Calculated properties

| formula | case | theory | minimum Hf-Ir distance between adsorbate Hf and surface Ir [angstrom] | minimum Cl-Ir distance between adsorbate Cl and surface Ir [angstrom] | largest change in Hf-Cl bond length on adsorption [angstrom] |
|---|---|---|---|---|---|
| HfCl4 adsorbate on the clean (111) surface of iridium | coverage 0.98 per nm², intact | r²SCAN+rVV10 | 2.54 | 2.46 | 0.210 |